Simulation summary

Q: What does PET-OMat-S (machine-learned potential) give for ordered Co2Hf0.5Zr0.5Si2 in P4/mmm, #123?
A: The energy of formation is -0.78 eV per atom.